When Y3RuIn3Ge2 (space group #189) is calculated with PET-OMAD-S (machine-learned potential), the elastic constant C44 is 65.06 GPa, the ν_VRH is 0.268, the longitudinal wave velocity of the polycrystalline aggregate is 4.454 km s⁻¹, the polycrystalline transverse sound velocity is 2.507 km s⁻¹ and the ΘD (elastic) is 298.8 K.
We ran PET-OMat-S (machine-learned potential) on Co4PdNi (space group #156) and found that its elastic constant C44 is 65.26 GPa, its ν_VRH is 0.301, its longitudinal wave velocity of the polycrystalline aggregate is 5.542 km s⁻¹, its polycrystalline transverse sound velocity is 2.958 km s⁻¹ and its ΘD (elastic) is 433.1 K.
We ran MACE-MPA-0 (machine-learned potential) on YSc2Pd4In (space group #166) and found that its elastic constant C44 is 20.92 GPa, its ν_VRH is 0.367, its longitudinal wave velocity of the polycrystalline aggregate is 4.032 km s⁻¹, its polycrystalline transverse sound velocity is 1.849 km s⁻¹ and its ΘD (elastic) is 232.4 K.
When 1T-PtS2 (space group P-3m1) is calculated with r2SCAN+D3(BJ), the elastic constant C44 is 26.45 GPa and the ν_VRH is 0.210.
When Ag4TeO5 (space group #87) is calculated with SevenNet-0 (machine-learned potential), the elastic constant C44 is 22.39 GPa, the ν_VRH is 0.337, the longitudinal wave velocity of the polycrystalline aggregate is 3.576 km s⁻¹, the polycrystalline transverse sound velocity is 1.773 km s⁻¹ and the ΘD (elastic) is 242.3 K.
We ran PET-OMat-S (machine-learned potential) on TiVGe (space group #139) and found that its elastic constant C44 is 69.97 GPa and its ν_VRH is 0.329.
We ran PET-OMAD-S (machine-learned potential) on PdZn5 (space group P-62m) and found that its elastic constant C44 is 38.44 GPa, its ν_VRH is 0.335, its longitudinal wave velocity of the polycrystalline aggregate is 4.297 km s⁻¹, its polycrystalline transverse sound velocity is 2.139 km s⁻¹ and its ΘD (elastic) is 298.9 K.
We ran MACE-MPA-0 (machine-learned potential) on InSnI3 (space group #148) and found that its elastic constant C44 is 4.65 GPa, its ν_VRH is 0.376, its longitudinal wave velocity of the polycrystalline aggregate is 1.741 km s⁻¹, its polycrystalline transverse sound velocity is 0.777 km s⁻¹ and its ΘD (elastic) is 71.89 K.
When NiAgCu5 (space group #160) is calculated with MACE-MPA-0 (machine-learned potential), the elastic constant C44 is 40.39 GPa, the ν_VRH is 0.338, the longitudinal wave velocity of the polycrystalline aggregate is 4.624 km s⁻¹, the polycrystalline transverse sound velocity is 2.289 km s⁻¹ and the ΘD (elastic) is 326.6 K.
We ran PET-OMAD-S (machine-learned potential) on Pd3Te4 (space group #166) and found that its elastic constant C44 is 11.17 GPa, its ν_VRH is 0.396, its longitudinal wave velocity of the polycrystalline aggregate is 3.187 km s⁻¹, its polycrystalline transverse sound velocity is 1.320 km s⁻¹ and its ΘD (elastic) is 156.8 K.
When Ga2Al2P3Sb (space group #156) is calculated with PET-OMat-S (machine-learned potential), the elastic constant C44 is 25.47 GPa, the ν_VRH is 0.292 and the Vickers hardness (empirical model) is 4.918 GPa.
We ran HSE06 on CsRb2Ag3P2 (space group #166) and found that its elastic constant C44 is 12.20 GPa, its ν_VRH is 0.304, its longitudinal wave velocity of the polycrystalline aggregate is 2.758 km s⁻¹, its polycrystalline transverse sound velocity is 1.462 km s⁻¹ and its ΘD (elastic) is 156.3 K.
When MgIrRhAl (space group #216) is calculated with PBEsol, the elastic constant C44 is 111.6 GPa, the ν_VRH is 0.264, the longitudinal wave velocity of the polycrystalline aggregate is 5.628 km s⁻¹, the polycrystalline transverse sound velocity is 3.187 km s⁻¹ and the ΘD (elastic) is 440.1 K.
When WPt3Cu2 (space group #123) is calculated with PET-OMAD-S (machine-learned potential), the elastic constant C44 is 115.7 GPa, the ν_VRH is 0.325, the longitudinal wave velocity of the polycrystalline aggregate is 4.339 km s⁻¹, the polycrystalline transverse sound velocity is 2.208 km s⁻¹ and the ΘD (elastic) is 306.6 K.
When Sc4Ir2Pt (space group #166) is calculated with PET-MAD-S 1.6 (machine-learned potential), the elastic constant C44 is 60.70 GPa, the ν_VRH is 0.324, the longitudinal wave velocity of the polycrystalline aggregate is 4.418 km s⁻¹, the polycrystalline transverse sound velocity is 2.255 km s⁻¹ and the ΘD (elastic) is 282.8 K.
When Ta3Ni2 (space group I4/mmm) is calculated with EAM (force field), the elastic constant C44 is 58.85 GPa and the ν_VRH is 0.392.
When YSc2Ni3 (space group #123) is calculated with PET-OMat-S (machine-learned potential), the elastic constant C44 is 34.38 GPa, the ν_VRH is 0.333, the longitudinal wave velocity of the polycrystalline aggregate is 4.999 km s⁻¹, the polycrystalline transverse sound velocity is 2.503 km s⁻¹ and the ΘD (elastic) is 325.4 K.
We ran PET-OMAD-S (machine-learned potential) on InAl3BAs5 (space group #160) and found that its elastic constant C44 is 30.49 GPa, its ν_VRH is 0.288, its Vickers hardness (empirical model) is 5.220 GPa, its longitudinal wave velocity of the polycrystalline aggregate is 5.152 km s⁻¹, its polycrystalline transverse sound velocity is 2.811 km s⁻¹ and its ΘD (elastic) is 332.8 K.
We ran MACE-MPA-0 (machine-learned potential) on ordered Mg0.5Cd0.5Te (space group #122) and found that its elastic constant C44 is 17.30 GPa, its ν_VRH is 0.338, its longitudinal wave velocity of the polycrystalline aggregate is 3.260 km s⁻¹, its polycrystalline transverse sound velocity is 1.613 km s⁻¹ and its ΘD (elastic) is 163.8 K.
When CaPd3Au2 (space group #191) is calculated with PET-OMat-S (machine-learned potential), the elastic constant C44 is 38.88 GPa and the ν_VRH is 0.325.
We ran PET-OMAD-S (machine-learned potential) on La2AgIn3 (space group #156) and found that its elastic constant C44 is 36.39 GPa, its ν_VRH is 0.281, its longitudinal wave velocity of the polycrystalline aggregate is 3.525 km s⁻¹, its polycrystalline transverse sound velocity is 1.946 km s⁻¹ and its ΘD (elastic) is 216.6 K.
We ran PET-OMat-S (machine-learned potential) on CdHg3ZnTe5 (space group #160) and found that its elastic constant C44 is 13.33 GPa, its ν_VRH is 0.304, its longitudinal wave velocity of the polycrystalline aggregate is 2.838 km s⁻¹, its polycrystalline transverse sound velocity is 1.507 km s⁻¹ and its ΘD (elastic) is 152.8 K.
We ran r2SCAN+rVV10 on Co3RhTe4Br4 (space group #160) and found that its elastic constant C44 is 8.00 GPa, its ΔE_mix vs. R3m CoTeBr and R3m RhTeBr is 5.732 meV atom⁻¹ and its ν_VRH is 0.270.
When Zr4GeC2S (space group #187) is calculated with PET-OMAD-S (machine-learned potential), the elastic constant C44 is 115.9 GPa, the ν_VRH is 0.236, the longitudinal wave velocity of the polycrystalline aggregate is 6.494 km s⁻¹, the polycrystalline transverse sound velocity is 3.818 km s⁻¹ and the ΘD (elastic) is 504.4 K.
When BeAg2SiTe4 (space group #82) is calculated with SevenNet-l3i5 (machine-learned potential), the elastic constant C44 is 18.28 GPa, the ν_VRH is 0.351, the longitudinal wave velocity of the polycrystalline aggregate is 3.359 km s⁻¹, the polycrystalline transverse sound velocity is 1.609 km s⁻¹ and the ΘD (elastic) is 175.4 K.
We ran GFN1-xTB (tight binding) on Ga7AlP4As4 (space group #160) and found that its elastic constant C44 is 30.49 GPa, its ν_VRH is 0.270 and its Vickers hardness (empirical model) is 5.174 GPa.
We ran PET-OMat-S (machine-learned potential) on Ga4B2As5Sb (space group #156) and found that its elastic constant C44 is 33.50 GPa, its ν_VRH is 0.270 and its Vickers hardness (empirical model) is 5.435 GPa.
We ran r2SCAN on CsBrF (space group #139) and found that its elastic constant C44 is 4.80 GPa, its ν_VRH is 0.327, its longitudinal wave velocity of the polycrystalline aggregate is 2.721 km s⁻¹, its polycrystalline transverse sound velocity is 1.379 km s⁻¹ and its ΘD (elastic) is 146.7 K.
We ran MACE-MPA-0 (machine-learned potential) on Zn4SSe2Te (space group #160) and found that its elastic constant C44 is 20.16 GPa, its ν_VRH is 0.303, its longitudinal wave velocity of the polycrystalline aggregate is 4.113 km s⁻¹, its polycrystalline transverse sound velocity is 2.187 km s⁻¹ and its ΘD (elastic) is 251.2 K.
We ran PET-OMat-S (machine-learned potential) on Rh2NiInC (space group #123) and found that its elastic constant C44 is 43.76 GPa, its ν_VRH is 0.368, its longitudinal wave velocity of the polycrystalline aggregate is 5.281 km s⁻¹, its polycrystalline transverse sound velocity is 2.410 km s⁻¹ and its ΘD (elastic) is 342.3 K.
We ran PET-OMat-S (machine-learned potential) on NbRuNiAl (space group #119) and found that its elastic constant C44 is 83.42 GPa, its ν_VRH is 0.363, its longitudinal wave velocity of the polycrystalline aggregate is 5.810 km s⁻¹, its polycrystalline transverse sound velocity is 2.692 km s⁻¹ and its ΘD (elastic) is 372.0 K.
We ran SevenNet-l3i5 (machine-learned potential) on ScMn4P2 (space group #136) and found that its elastic constant C44 is 87.28 GPa, its ν_VRH is 0.351, its longitudinal wave velocity of the polycrystalline aggregate is 6.694 km s⁻¹, its polycrystalline transverse sound velocity is 3.209 km s⁻¹ and its ΘD (elastic) is 463.9 K.